Q: What does RPBE//r2SCAN+rVV10 give for the reaction C2H5* → C2H5(g) (desorption of a radical) at a surface As atom on otherwise clean GaAs(001)-β2(2×4) surface (a neighbouring As bears nothing, the dimer is a top one, 2.55 nm² cell) (remark: not checked against measurements)?
A: The energy of desorption is 0.91 eV.